{"formula": "Ca3In2As4", "sg": "C2/m", "xc": "HSE06", "mean Ca–neighbor distance (5 nearest neighbors) [Å]": 3.019}
{"formula": "Cu2MoBr6", "sg": "R-3", "case": "-1.2% biaxial strain in the (0001) plane", "xc": "rVV10", "DOS near EF (about ±0.2 eV) [states/eV per atom]": 0.515, "spin polarization around the Fermi energy [%]": 97.75, "maximum local spin moment [Bohr magnetons]": 1.787, "energy relative to the unstrained structure [meV/atom]": 1.583, "half-trace of the in-plane stress tensor (compression negative) [GPa]": -0.865}
{"formula": "Pb2MnTeO6", "sg": "Fm-3m", "case": "in the Ba2MnTeO6 lattice", "xc": "HSE06", "maximum local spin moment [Bohr magnetons]": 4.449}
{"formula": "Pt3Ni2In", "sg": "P4/mmm", "case": "on the lattice of Pt3Ni2Au", "xc": "r2SCAN", "remark": "doubtful; without LO-TO splitting", "top zone-centre optical mode [cm⁻¹]": 235}
{"formula": "LiBa2CuAs2", "sg": "P-6m2", "xc": "PET-MAD-S 1.6+D3(BJ) (machine-learned potential)", "lowest zone-centre optic mode frequency (negative when imaginary) [cm⁻¹]": 71.62, "directionally averaged lattice thermal conductivity κL at 300 K [W m-1 K-1]": 1.929, "κL (⊥ c, 300 K) [W m-1 K-1]": 1.879, "κL,c(300 K) [W m-1 K-1]": 2.028, "lattice thermal conductivity (κxx + κyy + κzz)/3 at 300 K with one isotope per element [W m-1 K-1]": 1.947}
{"formula": "Ga2AlSb3", "sg": "P31m", "xc": "r2SCAN+D3(BJ)", "remark": "doubtful: it includes the strain energy of another functional's geometry", "enthalpy of formation [eV atom⁻¹]": -0.2}
{"formula": "AlAsSiS", "sg": "P3m1", "xc": "PET-MAD-S 1.6+D3(BJ) (machine-learned potential)", "remark": "without LO-TO splitting", "top zone-centre optical mode [cm⁻¹]": 495}
{"formula": "TiMnGa2", "sg": "P4/mmm", "xc": "PBEsol", "cell volume per atom [A^3/atom]": 14}